We ran r2SCAN+DMFT at 600 K with a fixed double counting on MgMnTe₄ in P2₁/c and found that its mean persistent Mn moment (DMFT) is 4.48 μ_B.